crystal	space group	case	functional	remark	calculated bandgap [eV]
Mo4Ti5	P-3m1	(10-10) biaxial strain, ε = -2.4%	HSE03	-	0.0
Co4Fe4Ga4NbTa3	P-43m	(111) biaxial strain, ε = -3%	PBEsol	-	0.0
Bi2O6S	Cmce	-	MN15-L	-	1.8
hexagonal Laves phase Co3GeMn2	-	-	PBEsol+SOC	-	0.0
C16H10HgN4O2	P-1	-	HSE12s	-	2.6
C4H4N8	P21/c	at 0.5 GPa	DD-RSH-CAM	-	5.1
N6Sr	Fddd	-	r2SCAN	-	4.1
F6ITl	R-3m	-	r2SCANh	-	4.7
ordered Sn0.75Ge0.25Te	P2/c	-	HSE06	-	0.4
NiO8Pt3	P-3m1	(0001) biaxial strain, ε = +0.75%	HSE06	-	2.0
Zr4C2PSe	P-6m2	-	HSE06	-	0.0
LaN2O2SiY	P3m1	at the lattice parameters of LaYCN2O2	LAK	-	1.3
AlF6Na3	I4/mmm	pressure: 20 GPa	LDA	-	5.7
Lu4O14Sn3Zr	R-3m	at the lattice parameters of Lu4Sn3GeO14	PBEsol	-	3.2
BeCaO2	I-42d	(001) biaxial strain, ε = +0.5%	revTPSS	-	4.9
SrHfTeO6	P312	on the lattice of SrPtTeO6	LDA	-	3.0
BiO6PSr	P312	-	CAM-B3LYP	-	6.0
C12H14Cl4N4O2Pt	P-1	pressure: 6 GPa	GLLB-SC	-	3.0
InSbSSe2	P3m1	-	rev-vdW-DF2	-	0.3
Co2CuNbTi	Ama2	-	optPBE-vdW	-	0.0
FeGaIn	Pmmm	alternating spin-up and spin-down (100) planes	PBEsol	-	0.0
KNbO3	Pm-3m	+1% uniaxial strain along [001]	vdW-DF-C09	-	1.4
CdCsErTe3	Cmcm	+1.5% uniaxial deformation along [001]	HSE06	doubtful	2.1
Pd2Se3	R-3m	pressure: 2 GPa	mBEEF	-	0.0